Calculations on an F atom (bonded to Mo; one of 6 alike) of intact adsorbed MoF6 on amorphous SiO₂ terminated with 2.1 OSiMe3 and 2.1 OH per nm² (adsorbed at an areal density of 0.69/nm²) with r2SCAN ΔSCF on r2SCAN+rVV10 geometries (remark: not checked against measurements; one small patch, and a learned potential made the glass; the surface is metastable, as it has a lower form; at best metastable, as a reacted form is lower; less sure, as electrons probably drifted into a level that the hole pulls down) yield a F 1s binding energy shift relative to F bonded to Mo in gas-phase MoF₆ of -2.25 eV and a F 1s core-level shift minus its initial-state part, relative to F bonded to Mo in gas-phase MoF₆ of -1.14 eV. With HSE06 ΔSCF on r2SCAN+rVV10 geometries, we obtain for an F atom (in C4F3; bonded to C; F-C 1.33 Å) of reacted hexafluorobutadiene (split into 3 × F (on La) and C4F3 (on La and O)) on unfunctionalized (0001) face of hexagonal La₂O₃ (adsorbed at an areal density of 0.83/nm²) (remark: not checked against measurements; other products may be lower; a little less sure, as it converged slowly) a ΔE_B(F 1s) relative to gas-phase C₄F₆, F bonded to C at 1.31 Å of -2.01 eV.